Calculated properties

| formula | symmetry | system | method | volume per atom [Å^3/atom] |
|---|---|---|---|---|
| Ga3Al3N5As | Cm, #8 | ε_biax = +1% in the (010) plane | PET-OMat-S (machine-learned potential) | 12.9 |
| Mg6ZnO7 | R-3m, #166 | ε_biax = -1.2% in the (0001) plane | PET-MAD-S 1.6+D3(BJ) (machine-learned potential) | 9.0 |